First-principles data

TaCl5/bixbyite-In2O3(111) (clean surface), molecularly adsorbed at 0.56 per nm²
functional: r2SCAN+rVV10
remark: partly dissociated, with a bond stretched by over 18%; at best metastable, as a reacted form is lower in r2SCAN+rVV10
shortest adsorbate–surface Cl–In distance: 2.60 angstrom
shortest adsorbate–surface Ta–O distance: 1.93 angstrom
largest change in tantalum-chlorine bond length on adsorption: 0.508 angstrom